Computed values

Si(100) (2×1) surface with two H per dimer, one on each dimer atom, reaction Si-H* + AlCl3 → Si-AlCl2* + HCl (ligand exchange on a hydrogen-ended surface), slab model with a 1.18 nm² lateral cell by r²SCAN+rVV10 → zero-point energy correction to the activation energy from the adsorbed state -0.09 eV, ZPE contribution to the saddle-point energy relative to the separated reactants -0.07 eV, zero-point energy correction to the adsorption energy before reaction 0.02 eV, ΔE_ZPE of the overall reaction, from separated reactants to separated products -0.04 eV
silanol-terminated alpha-cristobalite SiO2 (101) surface, 4.9 OH nm⁻², all single silanols, etch step (*O)2SiF2 + H(g) → (*O)SiHF2 + *O• (H• breaking the Si-O back bond, from the Si side; once the site has reacted with 1 HF), periodic surface cell, 1.63 nm² in area by r²SCAN+rVV10 → zero-point correction to the activation barrier from the adsorbed state 0.10 eV, change in zero-point energy from the separated reactants to the transition state 0.13 eV, zero-point correction to the adsorption energy before reaction 0.03 eV, ZPE correction to the reaction energy (separated reactants → product) 0.17 eV
OH/H-terminated Si0.5Ge0.5(100) (OH on Si and H on Ge in each dimer, alternating sides of the row), etch step (*Ge)(*GeH)(*Si)Si(OH) + HF(g) → (*Ge)(*Si)SiF(OH) + *GeH2 (HF breaking the Si-Ge dimer bond), reactant geometry at Si: r(Si–O) = 1.66, r(Si–Si) = 2.36, r(Si–Ge) = 2.40 and 2.46 Å, scissile bond 2.46 Å, A_cell = 1.22 nm² by r²SCAN+rVV10 (remark: one random arrangement of the alloy) → ZPE correction to the activation energy from the adsorbed state -0.10 eV, vibrational zero-point correction to the saddle-point energy relative to the infinitely separated reactants -0.01 eV, ZPE correction to the reactant adsorption energy 0.09 eV, zero-point energy correction to the reaction energy relative to the separated reactants 0.04 eV